First-principles data

Ti3Te [Pm-3m, no. 221]
functional: r²SCAN
magnetic moment per atom: 0.00 Bohr magnetons per atom

RbCu2I3 [Cmcm]
functional: r²SCAN+rVV10
magnetic moment per atom: 0.00 Bohr magnetons per atom

Na2ThTi3O9 [Pnma, no. 62]
functional: r²SCAN
magnetic moment per atom: 0.00 Bohr magnetons per atom

Li5BCH2 [P-3m1]
functional: r²SCAN
magnetic moment per atom: 0.00 Bohr magnetons per atom

Cs2CuInCl6 [R3m, no. 160]
functional: rev-vdW-DF2
magnetic moment per atom: 0.00 Bohr magnetons per atom

KScO2 [R-3m, no. 166]
functional: r²SCAN
magnetic moment per atom: 0.00 Bohr magnetons per atom

TiRuP [P-62m]
functional: r²SCAN
magnetic moment per atom: 0.00 Bohr magnetons per atom

NiMoN2 [R3m, no. 160]
functional: r²SCAN
magnetic moment per atom: 0.00 Bohr magnetons per atom